amorphous-phase InGaZnO<sub>4</sub>, Zn atom (bonded to 4 O; 2.31 Å from the defect) at interstitial H (charge -1; as a hydroxyl; nearest metals Zn at 2.3 Å, Ga at 2.3 Å, Ga at 2.5 Å, Ga at 2.6 Å and Zn at 2.9 Å)
functional: r2SCAN meta-GGA
remark: such values missed their lab check; a learned potential made the glass; it may ionize in a larger cell; metals trap two of the electrons, and in HSE06 such forms are almost never as stable as charge +1
nuclear quadrupole coupling constant C_Q of ⁶⁷Zn: -15.7 MHz
EFG asymmetry parameter η: 0.16

a-SiO<sub>2</sub> (4.1 OH/nm²), reaction O-H* + Ir(acac)3 → O-Ir(acac)2* + Hacac (Ir(acac)3 = tris(acetylacetonato)iridium) at a full inhibitor layer of (dimethylamino)trimethylsilane (bound by SiMe3(NMe2) + H* → SiC3H9* + C2H7N; 2.8 per nm²), 1.45 nm² cell
functional: rev-vdW-DF2//r²SCAN+rVV10
remark: not checked against measurements; crowded by its periodic images; from a constrained structure, not a true saddle; one patch of a glass that a learned potential made; the slab has a lower form
activation barrier from the adsorbed state: 5.01 eV